Nb₂MgO₆ (P2₁/c) by HSE → net moment 0.00 μB/atom
CuYCa (Cmcm) by r2SCAN+rVV10 → net moment 0.00 μB/atom
ZnDyRbTe₃ (Cmcm) by r²SCAN (remark: 4f moments left out) → net moment 0.00 μB/atom
ordered GaSe₀.₅S₂.₅ (P1) by r2SCAN+rVV10 → net moment 0.00 μB/atom